{"formula": "reaction Ru(tmm)(CO)3* + O* → Ru(CH2C(CH)CH2)(CO)3* + OH* on Ru(0001) precovered with 5.0 O per nm²", "case": "1.59 nm² cell, tmm: trimethylenemethane", "xc": "optB88-vdW//rev-vdW-DF2", "remark": "the same calculation in rev-vdW-DF2 missed its lab check on clean surfaces' barriers", "activation barrier from the separately adsorbed reactants [eV]": 1.45}
{"formula": "the reaction MoCl4* + B* → MoCl3* + BCl* on Mo(321)", "xc": "rev-vdW-DF2", "remark": "this method missed its lab check; a lower path, on which other bonds change too, may exist; a reactant or product has no intact minimum", "activation barrier from the separately adsorbed reactants [eV]": 1.01}
{"formula": "cyclo[CCH2CH2CHCHCH2CH2CH]_ad + O_ad → cyclo[CCH2CH2CHCHCHCH2CH]_ad + OH_ad on the (211) surface of Rh", "xc": "rev-vdW-DF2", "remark": "this method missed its lab check; a lower path, on which other bonds change too, may exist", "activation barrier from the separately adsorbed reactants [eV]": 1.52}